Simulation summary

| compound | theory | remark | mass density ρ_m [g/cm³] | Young's modulus (Y) [GPa] | mean coordination of the cations | bond length averaged over all bonds [Å] | formation energy relative to the pure elements [eV/atom] |
|---|---|---|---|---|---|---|---|
| amorphous Si55Ba40Mg5 oxide | r2SCAN+rVV10 | a learned potential made the glass | 3.997 | 59.7 | 5.54 | 2.308 | -3.17 |